Calculated properties

hydroxylated (-111)-oriented monoclinic HfO<sub>2</sub> surface with 2.3 × 10¹⁴ terminal and 2.3 × 10¹⁴ bridging OH per cm², band of the bend of OH bonded to two Hf (the lower in wavenumber of 2 such; 2 modes per cell) at the reacting site before the step O-H* + MoO2Cl2 → O-MoO2Cl* + HCl, computational cell 1.3 nm² in area / rev-vdW-DF2 (remark: such values missed their lab check in r2SCAN+rVV10) / intensity-weighted band center in the harmonic approximation 939 cm^-1
Si(001)-2×1 with all other surface sites capped by H, band of the symmetric Si-H stretch of SiH2 bonded to Cl and Sn (one mode per cell) at the reacting site after the step SiH2Cl2(g) → SiH2Cl* + Cl* (at the two atoms of one dimer (bare Si and bare Sn)), computational cell 2.4 nm² in area / rev-vdW-DF2 (remark: the product may have lower forms) / band position (harmonic approximation) 2131 cm^-1
Ge(110) surface with all other sites capped by H, band of the symmetric Si-Cl stretch of Cl bonded to Si (one mode per cell) at the reacting site after the step SiH2Cl2(g) → SiHCl2* + H* (at two bonded surface atoms (bare Ge and bare Ge)), computational cell 1.4 nm² in area / r2SCAN+rVV10 (remark: the product may have lower forms) / band position (harmonic approximation) 517 cm^-1 / ω<sub>harm</sub> (D in place of H) 507 cm^-1
amorphous SiO2 with 4.1 OH per nm², band of the antisymmetric deformation of CH3 bonded to O (4 modes per cell) at the reacting site after the step O-H* + SiPh(OMe)3 → O-SiPh(OMe)2* + MeOH, 1.5 nm² cell / r2SCAN+rVV10 (remark: such values missed their lab check in r2SCAN+rVV10; one small patch, and a learned potential made the glass; the product may have lower forms) / intensity-weighted band center in the harmonic approximation 1491 cm^-1 / ω<sub>harm</sub> (D in place of H) 1075 cm^-1